Computed values

| Formula | Space group | Functional | Atomic volume [Å^3/atom] |
|---|---|---|---|
| Ir3Te8 | P2/m | vdW-DF-cx | 25.3 |
| orthorhombic ordered Cu₂Te₂.₅Se₀.₅ | Pmmn | r²SCAN | 24.0 |